Task: estimate the r²SCAN result for an O atom (bonded to 1 In and 2 Ga; 1.62 Å from the defect) at interstitial H (charge -1; as a hydroxyl; nearest metals Zn at 2.5 Å, Ga at 2.6 Å, Zn at 2.6 Å, Ga at 2.8 Å and In at 2.8 Å) in a-InGaZnO4 model prepared by cooling at 270 K/ps (remark: not checked against measurements; a learned potential made the glass; it may ionize in a larger cell; metals trap two of the electrons, and in HSE06 such forms are almost never as stable as charge +1; without the cell's charged background, about 0.2 eV higher per unit of positive charge; with the core hole its sign may differ).
Answer: initial-state ΔBE(O 1s) vs. the O mean in the defect-free film 0.17 eV and initial-state chemical shift of the O 1s XPS binding energy from the same atom's defect-free value 0.25 eV